According to r2SCAN with HSE06 band edges, a Rb-on-Sm antisite (Rb_Sm) in β-RbSmMo2O8 (remark: further charges may be stable; 4f levels left out) has a (-1/-2) defect level above the top of the valence band of 2.37 eV and a (-1/-2) defect level below the bottom of the conduction band of 2.74 eV.
According to DFT-HSE06, a Zr dopant on a Dy site (Zr_Dy) in KDyS2 in #166 (remark: further charges may be stable; 4f levels left out) has a (+1/0) defect level above the top of the valence band of 2.70 eV and a (+1/0) defect level below the bottom of the conduction band of 0.52 eV.
According to r2SCAN+rVV10, a Bi3SbS6(1 0 -1) slab in #11 (outermost layer S, subsurface Bi) has an isotropic surface stress f (tensile positive) of 0.0 N/m.
At the DFT-r2SCAN level, an Ag5(PO4)Te(1 0 0) slab in #129 (outermost layer 2 Ag, subsurface O) shows a surface energy per unit area of 0.44 J m-2.
At the DFT-r2SCAN level, a VNiSi(2 1 0) slab in #62 (outermost layer Si, subsurface V) shows an electron work function of 4.82 eV.
At the r2SCAN with HSE06 band edges level, an O dopant on an As site (O_As) in Zn2Si2AsP3 in #5 shows an E_ZPL (hole capture, initial charge -1) of 1.30 eV, an E_rel (h⁺ capture at q = -1) of 0.69 eV, an average vibrational quantum for hole capture by a center of charge -1 of 24 meV, a S (Huang–Rhys, lower bound) for h⁺ capture at q = -1 of 29.0, a ΔE_b (classical, nonradiative hole capture, q = -1) of 0.13 eV and a vertical emission energy for radiative hole capture by the -1 state of 0.61 eV.
According to DFT-r2SCAN, the (010) surface of BiZn2VO6 in P-1 (ending in O over ZnO, from the bulk band edges) has an electron affinity of 4.32 eV.
At the DFT-r2SCAN level, a CoV2S4(1 1 0) slab in #12 (outermost layer S, subsurface V) shows an isotropic surface stress f (tensile positive) of 0.7 N/m.
According to r2SCAN with HSE06 band edges, a F dopant on an O site (F_O) in RbBe2P3O10 in #15 (site 8f at 0.17 0.07 0.86) has a (+1/-1) defect level above the top of the valence band of 4.56 eV and a (+1/-1) defect level below the bottom of the conduction band of 3.04 eV.
At the DFT-HSE06 level, the (311) surface of half-Heusler ErAuSn in F-43m (ending in half a plane of Au over Er, from the bulk band edges) (remark: 4f levels left out) shows a valence band maximum below the vacuum level of 3.10 eV.
According to DFT-r2SCAN, a CmPt2(1 1 1) slab in #227 (outermost layer a half-occupied layer of Cm, subsurface Pt) has an electron work function of 3.61 eV.
At the r2SCAN+rVV10 level, Co2TaTe2 in #62 shows a layer strain upon isolation from the bulk of 0.0 %, a repeat distance per layer in the bulk of 9.10 Å and a closest atomic contact between neighboring layers of 4.02 Å.